Bi₂Te₂O₅(TeO₃)₂ [P2₁/c]
functional: r2SCAN shifted to the HSE06 gap + SOC
optical absorption edge at 1 μm⁻¹ (direct transitions only): 3.80 eV
theoretical onset–gap separation (E_onset − E_gap): 0.02 eV
optical absorption edge at 10 μm⁻¹ (direct transitions only): 4.07 eV
α_direct at λ = 589 nm: 0.00 per μm
theoretical maximum power conversion efficiency of a 0.5 μm thick solar cell from direct absorption: 0.3 %

ordered ScPtIn₁.₅Al₀.₅ [Cm]
functional: DFT (r2SCAN)
enthalpy of formation: -0.83 eV/atom